r²SCAN run on scheelite strontium tungstate (I41/a), uniaxial strain ε = +0.75% along [110] finished: minimum optical phonon frequency ω_min at the Γ point (imaginary modes negative) = 75.68 cm^-1, one-third of the trace of the high-frequency dielectric tensor = 3.338, static refractive index n(0) averaged over directions = 1.827 [experimental value: unstrained SrWO4 (I41/a): refractive index 1.8618 (at 589 nm, in the basal plane)]
HSE06 run on ThSrF6 (Fm-3m) finished: minimum optical phonon frequency ω_min at the Γ point (imaginary modes negative) = 34.37 cm^-1